* monoclinic Cr2 Te4 V1 (space group C2/m, no. 12), -2% biaxial strain parallel to (001): MACE-MPA-0 (machine-learned potential) total energy per atom referenced to zero strain 6.085 meV/atom, mean in-plane stress σ∥ (positive = tensile) -2.070 GPa
* Hf2ZrGeSi2N8 (space group C2), +2% uniaxial strain along [010]: GLLB-SC calculated smallest direct gap 3.598 eV